First-principles data

Tl$_3$SbS$_4$ (P-1) by r2SCAN+rVV10 => single-crystal elastic constant C44 8.5 GPa, single-crystal elastic constant C55 6.8 GPa, single-crystal elastic constant C66 9.4 GPa, single-crystal elastic constant C14 0.6 GPa, single-crystal elastic constant C15 0.6 GPa, single-crystal elastic constant C16 0.6 GPa
Ba-Zn compound Ba$_2$Zn (C2/m) by DFT (r2SCAN) => single-crystal elastic constant C44 2.9 GPa, single-crystal elastic constant C55 6.3 GPa, single-crystal elastic constant C66 5.5 GPa, single-crystal elastic constant C15 -0.5 GPa, single-crystal elastic constant C25 -0.7 GPa, single-crystal elastic constant C35 2.4 GPa